First-principles data

Q: What does HISS+SOC give for the (100) surface of tetragonal zircon BiVO4 (I41/amd) (7.3 Å film)?
A: The CBM depth below vacuum is 4.0 eV.

Q: What does r²SCAN give for W replacing Cr in Al$_{3}$Cr (I4/mmm, #139) (1 in 8)?
A: The density of states N(E) averaged over approximately E$_{F}$ ± 0.4 eV is 0.289 states/eV per atom, the electron spin polarization in an energy window around E$_{F}$ is -12.44 %, the cell spin magnetic moment is 1.142 μB and the largest on-site spin moment is 2.980 μB.

Q: What does HSE06 give for a (0001)-oriented Mo$_{3}$CsS$_{3}$ surface (P6$_{3}$/m, #176) (4.4 Å film)?
A: The CBM depth below vacuum is 3.6 eV.

Task: estimate the r²SCAN result for a (1 0 0)-oriented NiRhMg$_{4}$ surface (I422, #97) (12.4 Å film) (remark: doubtful).
Answer: density of states N(E) averaged over approximately E$_{F}$ ± 0.2 eV 0.399 states/eV per atom

Task: estimate the GGA-PBEsol result for Zn replacing Ge in Heusler Co$_{2}$FeGe (Fm-3m, #225) (1 in 8).
Answer: density of states N(E) averaged over approximately E$_{F}$ ± 0.4 eV 0.962 states/eV per atom, electron spin polarization in an energy window around E$_{F}$ -60.06 %, cell spin magnetic moment 43.44 μB and largest on-site spin moment 2.825 μB

Q: What does HSE06 give for LaKSiSe$_{4}$ (P2$_{1}$, #4)?
A: The calculated largest energy gap near the Fermi level is 3.131 eV and the calculated HOMO-LUMO energy gap ΔE$_{HL}$ is 3.131 eV.

Q: What does HSE06 give for a (1 0 0)-oriented AuSc$_{3}$O$_{6}$ surface (P-1, #2) (9.6 Å film)?
A: The calculated lowest direct band-gap energy E$_{dir}$ is 3.816 eV.

Q: What does r²SCAN give for GaAuNiPt (P4mm, #99)?
A: The lattice parameter along the a axis is 2.878 angstrom, the c-axis lattice parameter is 6.851 angstrom, the density ρ is 15.23 g/cm^3, the mean NN distance is 2.550 angstrom and the average nearest-neighbor distance around Ni (CN = 13) is 2.698 angstrom.